First-principles data

| formula | case | functional | remark | HOMO energy relative to the polar Pca2_1 phase, anion-aligned [eV] | ΔE_C relative to the polar Pca21 phase (aligned at the anions) [eV] |
|---|---|---|---|---|---|
| Gd/Ta co-substituted Hf0.5Zr0.5O2 (monoclinic, P21/c) with cation fractions of 12.5% and 12.5%, respectively | stress-free, Hf12Zr12Gd4Ta4O64 SQS supercell, one configuration | HSE06 on r²SCAN+rVV10 geometries | not checked against measurements; 4f levels left out | -0.02 | -0.19 |
| antipolar orthorhombic (Pbca) HfO2 with La on 12.5% of the cation sites, Ti on 6.25% of the cation sites and compensating vacancies on 3.12% of the O sites | stress-free, one quasi-random Hf26La4Ti2O62 cell | HSE06 on r²SCAN+rVV10 geometries | not checked against measurements; the polar phase is strongly distorted | 0.00 | 0.26 |
| Y/Ta-codoped ZrO2 in the antipolar Pbca phase, 12.5 cation% Y and 12.5 cation% Ta | stress-free, Zr24Y4Ta4O64 SQS supercell, one configuration | HSE06 on r²SCAN+rVV10 geometries | not checked against measurements | -0.06 | -0.18 |
| calcium and molybdenum co-doped tetragonal-phase HfO2 (P42/nmc), at 6.25% and 6.25% of cation sites, respectively | stress-free, Hf28Ca2Mo2O64 SQS supercell, one configuration | HSE06 on r²SCAN+rVV10 geometries | not checked against measurements; the tetragonal cell is distorted, and is tetragonal only on average | -0.07 | 0.31 |
| Ca/Ta-codoped ZrO2 in the antipolar Pbca phase, 3.12 cation% Ca and 6.25 cation% Ta | stress-free, Zr29Ta2CaO64 SQS supercell, one configuration | HSE06 on r²SCAN+rVV10 geometries | not checked against measurements | -0.09 | -0.13 |
| tetragonal P42/nmc Hf0.5Zr0.5O2 with Ti substituting 18.8% of the cations | stress-free, Hf13Zr13Ti6O64 SQS supercell, one configuration | HSE06 on r²SCAN+rVV10 geometries | not checked against measurements; the tetragonal cell is distorted, and is tetragonal only on average | -0.12 | 0.23 |
| monoclinic (P21/c) HfO2 with In on 12.5% of the cation sites and Ta on 12.5% of the cation sites | stress-free, one quasi-random Hf24In4Ta4O64 cell | HSE06 on r²SCAN+rVV10 geometries | not checked against measurements | 0.03 | -0.24 |
| Pbca-phase HfO2:Sn (Sn on 3.12% of cation sites) containing uncompensated vacancies on 1.56% of O sites | stress-free, Hf31SnO63 SQS supercell, one configuration | HSE06 on r²SCAN+rVV10 geometries | not checked against measurements | 0.05 | -0.06 |